Calculated properties

When Re on Ga's site in zinc-blende GaP (F-43m) (net spin 0 μB at charge 0 and 1 μB at charge -1) is calculated with r2SCAN (remark: such values missed their lab check), the emission bandwidth at 0 K for electron capture by a center of charge 0 is 0.13 eV and the emission FWHM at 0 K for hole capture in charge state -1 is 0.14 eV.